Simulation summary

compound; space group; method; wavelength (dip in reflectance) [nm]; reflectance (dip in reflectance) [%]
NaCuCoO4; P2/m; r2SCAN+U; 420; 18
Ba2AgAu3Bi4; P-4m2, tetragonal; r2SCAN+rVV10; 470; 46
CaHfAsP; R3m, rhombohedral; r2SCAN meta-GGA; 430; 28
La3RhSn5; P-62m; r2SCAN meta-GGA; 530; 49
CaCuAu; C2/m, monoclinic; r2SCAN meta-GGA; 740; 51
Y2MgCu2; P4/mbm, tetragonal; r2SCAN meta-GGA; 500; 49
Ti2CuAu; P4mm, tetragonal; r2SCAN meta-GGA; 440; 46
Sr2Ga3Sn; Fmmm, orthorhombic; r2SCAN meta-GGA; 450; 41
MnCoNiSb; F-43m; r2SCAN meta-GGA; 460; 45
La2YRh4Ge3; P-4m2, tetragonal; r2SCAN meta-GGA; 720; 42
Ba2PdAg3Sn4; P-4m2, tetragonal; r2SCAN meta-GGA; 510; 36
La6SiP2Te3; C2/m; r2SCAN+rVV10; 670; 23